Re1 Te4 Ti1 (P-6m2); vdW-DF-cx (remark: doubtful: it includes the strain energy of another functional's geometry); formation enthalpy -0.16 eV per atom
ordered Al0.5Ga0.5As (P-3m1); DFT-LDA; formation enthalpy 0.00 eV per atom
InGaAs2 (Cm); DFT (PBE); formation enthalpy -0.27 eV per atom
W2CoNi (P4/mmm); MACE-MPA-0 (machine-learned potential) (remark: not the ground state); formation enthalpy 0.22 eV per atom
Re1 W1 (Cmmm); DFT (PBE); formation enthalpy 0.13 eV per atom
ordered LiTa0.5Nb0.5O3 (C2/c); MACE-MPA-0 (machine-learned potential); formation enthalpy -2.71 eV per atom
Au2 Co1 In1 Sn2 (Immm); DFT-LDA (remark: doubtful: it includes the strain energy of another functional's geometry); formation enthalpy -0.02 eV per atom
Nb1 Pt1 S4 (P-3m1); DFT-LDA; formation enthalpy -0.86 eV per atom